polar orthorhombic HfO2 (space group 29) with cation-site Y at 12.5% and compensating O vacancies on 3.12% of the O sublattice, biaxially strained (-2%) (001) film, one Hf28Y4O62 special quasi-random supercell, monodomain state, direction 1 the long axis and direction 3 the polar axis, with P measured from fluorite
functional: DFT-PBEsol
remark: not checked against measurements
elastic constant C44: 75 GPa
elastic constant C55: 72 GPa
elastic constant C66: 109 GPa

Ga,V-codoped polar orthorhombic ZrO2 (Pca2₁) with 3.12% Ga and 3.12% V on the cation sites, fully relaxed, one Zr30GaVO64 special quasirandom structure (SQS), single-domain, x_1 along the long axis and x_3 along P, with P referenced to fluorite
functional: DFT-HSE06
remark: not checked against measurements
elastic constant C44: 77 GPa
elastic constant C55: 58 GPa
elastic constant C66: 96 GPa

polar orthorhombic ZrO2 (space group 29) with cation-site Y at 12.5% and compensating O vacancies on 3.12% of the O sublattice, biaxially strained (-2%) (001) film, one Zr28Y4O62 special quasi-random supercell, monodomain state, direction 1 the long axis and direction 3 the polar axis, with P measured from fluorite
functional: DFT-PBEsol
remark: not checked against measurements; a more distorted form of the stress-free polar phase is lower; linear only in small strains
elastic constant C44: 62 GPa
elastic constant C55: 65 GPa
elastic constant C66: 103 GPa

polar orthorhombic (Pca21) Hf0.5Zr0.5O2 with Se on 6.25% of the anion sites, stress-free, one quasi-random Hf16Zr16O60Se4 cell, single domain, axis 1 the long one and 3 along the polarization as counted from fluorite
functional: DFT (LDA)
remark: not checked against measurements
elastic constant C44: 50 GPa
elastic constant C55: 86 GPa
elastic constant C66: 108 GPa

Sc,Mo-codoped polar orthorhombic ZrO2 (Pca2₁) with 12.5% Sc and 6.25% Mo on the cation sites, fully relaxed, one Zr26Sc4Mo2O64 special quasirandom structure (SQS), single-domain, x_1 along the long axis and x_3 along P, with P referenced to fluorite
functional: DFT-r2SCAN
remark: not checked against measurements
elastic constant C44: 77 GPa
elastic constant C55: 61 GPa
elastic constant C66: 101 GPa

Ge,Sn-codoped polar orthorhombic ZrO2 (Pca2₁) with 3.12% Ge and 3.12% Sn on the cation sites, fully relaxed, one Zr30GeSnO64 special quasirandom structure (SQS), single-domain, x_1 along the long axis and x_3 along P, with P referenced to fluorite
functional: r²SCAN+rVV10
remark: not checked against measurements
elastic constant C44: 83 GPa
elastic constant C55: 74 GPa
elastic constant C66: 113 GPa

polar orthorhombic (Pca21) ZrO2 with N on 1.56% of the anion sites and Cl on 1.56% of the anion sites, stress-free, Zr32O62NCl cell, single domain, axis 1 the long one and 3 along the polarization as counted from fluorite
functional: r²SCAN+rVV10
remark: not checked against measurements
elastic constant C44: 84 GPa
elastic constant C55: 86 GPa
elastic constant C66: 122 GPa

polar orthorhombic HfO2 (Pca2₁) with C on 3.12% of anion sites, charge-compensated by vacancies on 3.12% of O sites, σ = 0, Hf32C2O60 simulation cell, monodomain, direction 1 = longest axis, direction 3 = +P defined from the fluorite structure
functional: r²SCAN+rVV10
remark: not checked against measurements
elastic constant C44: 90 GPa
elastic constant C55: 91 GPa
elastic constant C66: 128 GPa